Computed values

Calculations on a Zn atom (bonded to 4 O; 2.82 Å from the defect) at an O vacancy (charge +2; the missing O was bonded to 4 Zn; nearest metals Zn at 2.4 Å, Zn at 2.8 Å, Zn at 3.0 Å, Zn at 3.1 Å and Ga at 3.6 Å) in amorphous In-Ga-Zn oxide (In:Ga:Zn = 1:3:6) with DFT (r2SCAN) (remark: such values missed their lab check; a learned potential made the glass; includes a lasting rearrangement of the glass) yield a ⁶⁷Zn quadrupole coupling constant (C_Q) of 27.8 MHz and an EFG asymmetry parameter η of 0.62.
Calculations on silicon-site boron next to silicon-site germanium in 4H-silicon carbide (4H, q = -1, Si site (4 × C at 1.89–1.90 Å)) with DFT (r2SCAN) (remark: such values missed their lab check) yield a ΔE_B(Si 2p) w.r.t. perfect bulk (initial-state approx., 1 atom, 3.4 Å from defect center) of -0.47 eV, an initial-state E_B(defective) − E_B(pristine) for Si 2p, averaged over 4 atoms 4.0 Å from the defect center of -0.46 eV and a ΔE_B(Si 2p) w.r.t. perfect bulk (initial-state approx., 1 atom, 4.5 Å from defect center) of -0.47 eV.
With r²SCAN on HSE06 geometries, we obtain for zirconium-site yttrium next to zirconium-site yttrium in HZO in Pc (polar orthorhombic phase, Hf and Zr in alternate (001) planes, charge -1, spin 1/2, about C1 symmetry, nucleus: O with 2 Hf at 2.05 to 2.25 Å and 1 Zr at 2.18 Å, 2.38 Å from the atom with the most spin) (remark: this charge is never the stable one) a nuclear quadrupole coupling constant of ¹⁷O of -3.76 MHz and a Voronoi spin population of the atom of 0.252 electrons.
Calculations on arsenic-site silicon next to a vacant arsenic site in zinc-blende gallium(III) arsenide (charge -1, spin 1/2, about C1 symmetry, nucleus: As with 4 Ga at 2.44 to 2.48 Å, 2.48 Å from the atom with the most spin) with DD-PBE0 on HSE06 geometries (remark: this charge is never the stable one; the isotropic part lacks core polarization) yield a ⁷⁵As isotropic hyperfine coupling constant a_iso of 110 MHz and an axial component T of the As-75 hyperfine tensor (A∥ = a_iso + 2T) of 17.3 MHz.
Calculations on polar orthorhombic (Pca21) Hf0.75Zr0.25O2 with Ca on 6.25% of the cation sites and compensating vacancies on 3.12% of the O sites (stress-free, one quasi-random Hf23Zr7Ca2O62 cell) with DFT (LDA) yield a tr(ε^S)/3 (static, relative) of 21.7, a static relative permittivity ε_r along the long axis a at constant strain of 19.3, a b-axis static k value at fixed strain of 22.6 and a clamped static relative permittivity along the polar axis c of 23.1.
Calculations on Hf₀.₅Zr₀.₅O₂:(Al,Cl) in the polar Pca2₁ phase, 6.25% cation-site Al and 3.12% anion-site Cl (no applied stress, one quasirandom Hf₁₅Zr₁₅Al₂O₆₂Cl₂ supercell, single-domain homogeneous reversal, Pbcm-mediated, O crossing from one side of the cation planes to the other) with HSE06 on r²SCAN+rVV10 geometries yield a calculated energy gap (at the transition state) of 5.41 eV.
With harmonic transition-state theory on RPBE//rev-vdW-DF2, we obtain for surface decomposition of CH₃N* to CH₃* + N* on the Al termination of NiAl(100) a log10 k_f(200 °C) in s⁻¹ of -3.3, a log10 k_f(300 °C) in s⁻¹ of -0.2, a log10 k_f(400 °C) in s⁻¹ of 2.0 and a log10 of the reverse reaction rate per site in s⁻¹ at unit coverages and 300 °C of -9.3.
Calculations on ZnTe (F-43m) with Al on 6.25% of the Zn sites (1.1×10²¹ cm⁻³) (periodic array of neutral dopants, at the undoped r2SCAN+rVV10 lattice, no spin-orbit coupling) with HSE06 on r²SCAN geometries (remark: this method missed its lab check; the sampled k-points may miss some valleys) yield a Fermi energy E_F above the valence-band maximum (VBM) of 2.921 eV, an absorption-edge blueshift of 0.722 eV, an electron Drude effective mass of 0.278 m₀ and an unscreened plasma frequency of 2.35 eV.
Calculations on oxygen-site chlorine next to gallium-site lithium in beta-gallia in C2/m (charge +1, spin 1, on the Ga site with 4 O at a mean 1.84 Å and the O site with 3 Ga at a mean 1.91 Å, about Cs symmetry, nucleus: Ga with 4 O at 1.83 to 1.86 Å, 3.19 Å from the atom with the most spin, mean of 2 alike) with DD-PBE0 on HSE06 geometries (remark: the isotropic part lacks core polarization) yield a gallium-69 contact hyperfine constant of -10.2 MHz and an axial hyperfine coupling constant b of ⁶⁹Ga (with A∥ = a + 2b) of 0.31 MHz.
Calculations on the wet-etch step in which aqueous F⁻ breaks the Si-N bond of the SiCN cluster model Si(OH)₃-N(CH₃)SiH₃ (extra explicit waters: 3, etchant: 1 M, mechanism: associative) with ωB97M-V/C-PCM//B3LYP-D4 (remark: this method missed its lab check) yield a Gibbs energy change ΔG for forming the prereaction complex from the separated reactants at 25 °C of 6.5 kJ mol⁻¹, a first transition-state free energy referenced to the reactants at infinite separation (silicon–fluorine bond formation, 25 °C) of 41.0 kJ mol⁻¹, a ΔG for forming the first intermediate, an adduct, from the separate reactants at 25 °C of 27.7 kJ mol⁻¹, a Gibbs free energy change from the isolated reactants to the second transition state (hydrogen transfer) at 25 °C of 56.6 kJ mol⁻¹, a ΔG of the second intermediate vs. separated reactants (adduct, 25 °C) of 46.6 kJ mol⁻¹ and a free energy of the third activated complex (H transfer) relative to the sum of the individual reactant free energies at 25 °C of 52.4 kJ mol⁻¹.
With rev-vdW-DF2, we obtain for Rh(100) with adsorbed CF₃C(O)CCOH a minimum adsorbate–surface O–Rh distance of 2.14 angstrom, a minimum adsorbate–surface C–Rh distance of 1.99 angstrom, a d_O–C of the adsorbed species of 1.36 angstrom, a longest C–C bond in the adsorbed species of 1.53 angstrom and a d_C–F of the adsorbed species of 1.35 angstrom.
Calculations on the reaction Cu(hfac)(vtms)* → Cu(hfac)* + vtms* on Al/Cu-terminated θ-CuAl2(101) (hfac: hexafluoroacetylacetonate, vtms: vinyltrimethylsilane, SiC5H12) with rev-vdW-DF2 yield a TS Cu···C distance (bond cleavage) of 2.54 angstrom, an abs(ν_imag) at the TS, rigid slab of 41 cm^-1, a net Bader charge of the adsorbate at the transition state of -1.81 e and an E_ZPE(TS) − E_ZPE(IS) of -0.01 eV.